DFT results

Crystal; Space group; Case; Functional; Result
NiRh2Ga3; #123; -; DFT (LDA); density of states within about 0.2 eV of the Fermi level 0.486 states/eV per atom
Rb6Au4BrCl; #139; on the lattice of Cs6Au4BrCl; DFT (PBEsol); lowest optical phonon at the zone centre (negative if imaginary) 14.64 cm⁻¹